Simulation summary

- Sr2Cu3O5 (space group Cmmm, orthorhombic): r2SCAN meta-GGA percent change of axes for 1 percent of volume (a) 0.20, percent change of axes for 1 percent of volume (b) 0.16, percent change of axes for 1 percent of volume (c) 0.63
- SrV2O6 (space group C2/c, monoclinic): r2SCAN meta-GGA percent change of axes for 1 percent of volume (a) 0.06, percent change of axes for 1 percent of volume (b) 0.62, percent change of axes for 1 percent of volume (c) 0.23
- CaPO3F·2H2O (space group P-1, triclinic): r2SCAN+rVV10 percent change of axes for 1 percent of volume (a) 0.23, percent change of axes for 1 percent of volume (b) 0.59, percent change of axes for 1 percent of volume (c) 0.24
- Ba3Nb2MoO9 (space group P-3m1, trigonal): r2SCAN+U percent change of axes for 1 percent of volume (a) 0.34, percent change of axes for 1 percent of volume (c) 0.33
- Cr2S3 (space group P-31c, trigonal): r2SCAN meta-GGA percent change of axes for 1 percent of volume (a) 0.30, percent change of axes for 1 percent of volume (c) 0.40
- SrP8N14 (space group Cmcm): r2SCAN meta-GGA percent change of axes for 1 percent of volume (a) 0.26, percent change of axes for 1 percent of volume (b) 0.28, percent change of axes for 1 percent of volume (c) 0.46
- HfSnO4 (space group Cmmm, orthorhombic): r2SCAN meta-GGA percent change of axes for 1 percent of volume (a) 0.40, percent change of axes for 1 percent of volume (b) 0.39, percent change of axes for 1 percent of volume (c) 0.21
- GdFe4B (space group P6/mmm, hexagonal): r2SCAN meta-GGA percent change of axes for 1 percent of volume (a) 0.35, percent change of axes for 1 percent of volume (c) 0.30
- Ag4P2S7 (space group C2/c, monoclinic): r2SCAN meta-GGA percent change of axes for 1 percent of volume (a) 0.23, percent change of axes for 1 percent of volume (b) 0.35, percent change of axes for 1 percent of volume (c) 0.29
- BaSnF6 (space group R-3, rhombohedral): r2SCAN meta-GGA percent change of axes for 1 percent of volume (a) 0.36, percent change of axes for 1 percent of volume (c) 0.28
- AgZnF4 (space group P21/c, monoclinic): r2SCAN meta-GGA percent change of axes for 1 percent of volume (a) 0.36, percent change of axes for 1 percent of volume (b) 0.13, percent change of axes for 1 percent of volume (c) 0.68
- SrPd2Ge2 (space group I4/mmm, tetragonal): r2SCAN meta-GGA percent change of axes for 1 percent of volume (a) 0.32, percent change of axes for 1 percent of volume (c) 0.36
- NiBi3 (space group Pnma, orthorhombic): r2SCAN+rVV10 percent change of axes for 1 percent of volume (a) 0.38, percent change of axes for 1 percent of volume (b) 0.02, percent change of axes for 1 percent of volume (c) 0.60
- delafossite AgNiO2 (space group R-3m, rhombohedral): r2SCAN+U percent change of axes for 1 percent of volume (a) 0.43, percent change of axes for 1 percent of volume (c) 0.14
- DyMgSn (space group I4/mmm, tetragonal): r2SCAN meta-GGA percent change of axes for 1 percent of volume (a) 0.33, percent change of axes for 1 percent of volume (c) 0.35
- SrPdZn (space group Pnma): r2SCAN meta-GGA percent change of axes for 1 percent of volume (a) 0.45, percent change of axes for 1 percent of volume (b) 0.25, percent change of axes for 1 percent of volume (c) 0.30
- Pb5Zr3Ti2O15 (space group Cmm2): r2SCAN meta-GGA percent change of axes for 1 percent of volume (a) 0.13, percent change of axes for 1 percent of volume (b) 0.13, percent change of axes for 1 percent of volume (c) 0.74
- Sr2As (space group I4/mmm): r2SCAN+rVV10 percent change of axes for 1 percent of volume (a) 0.41, percent change of axes for 1 percent of volume (c) 0.18
- Hf2N2S (space group P-3m1, trigonal): r2SCAN meta-GGA percent change of axes for 1 percent of volume (a) 0.30, percent change of axes for 1 percent of volume (c) 0.41
- orthorhombic antiperovskite Ca3SiO (space group Pnma, orthorhombic): r2SCAN meta-GGA percent change of axes for 1 percent of volume (a) 0.33, percent change of axes for 1 percent of volume (b) 0.35, percent change of axes for 1 percent of volume (c) 0.32
- BaYCuTe3 (space group Cmcm, orthorhombic): r2SCAN+rVV10 percent change of axes for 1 percent of volume (a) 0.27, percent change of axes for 1 percent of volume (b) 0.43, percent change of axes for 1 percent of volume (c) 0.30
- MnFeB3 (space group Cmcm, orthorhombic): r2SCAN meta-GGA percent change of axes for 1 percent of volume (a) 0.47, percent change of axes for 1 percent of volume (b) 0.27, percent change of axes for 1 percent of volume (c) 0.26
- Cs2MnV2O6Br2 (space group Cmm2, orthorhombic): r2SCAN+U percent change of axes for 1 percent of volume (a) 0.12, percent change of axes for 1 percent of volume (b) -0.17, percent change of axes for 1 percent of volume (c) 1.05
- TiVO4 (space group Cm, monoclinic): r2SCAN+U percent change of axes for 1 percent of volume (a) 0.62, percent change of axes for 1 percent of volume (b) 0.26, percent change of axes for 1 percent of volume (c) 0.13
- MnAsSe4 (space group C2/m, monoclinic): r2SCAN+rVV10 percent change of axes for 1 percent of volume (a) 0.77, percent change of axes for 1 percent of volume (b) 0.12, percent change of axes for 1 percent of volume (c) 0.10
- Zn4TeSe2S (space group I-42m, tetragonal): r2SCAN meta-GGA percent change of axes for 1 percent of volume (a) 0.34, percent change of axes for 1 percent of volume (c) 0.32
- Zr5Pb3Se (space group P63/mcm): r2SCAN meta-GGA percent change of axes for 1 percent of volume (a) 0.30, percent change of axes for 1 percent of volume (c) 0.41
- Ba3PtAl10O20 (space group C2/m): r2SCAN meta-GGA percent change of axes for 1 percent of volume (a) 0.42, percent change of axes for 1 percent of volume (b) 0.31, percent change of axes for 1 percent of volume (c) 0.29
- Mo3Al8 (space group C2/m, monoclinic): r2SCAN meta-GGA percent change of axes for 1 percent of volume (a) 0.33, percent change of axes for 1 percent of volume (b) 0.31, percent change of axes for 1 percent of volume (c) 0.35
- Ag2Ta4O11 (space group R-3c, rhombohedral): r2SCAN meta-GGA percent change of axes for 1 percent of volume (a) 0.33, percent change of axes for 1 percent of volume (c) 0.33
- beta-SiB3: r2SCAN meta-GGA percent change of axes for 1 percent of volume (a) 0.40, percent change of axes for 1 percent of volume (b) 0.30, percent change of axes for 1 percent of volume (c) 0.30
- hexagonal Ge2Sb2Te5 (space group P-3m1, trigonal): r2SCAN+rVV10 percent change of axes for 1 percent of volume (a) 0.21, percent change of axes for 1 percent of volume (c) 0.58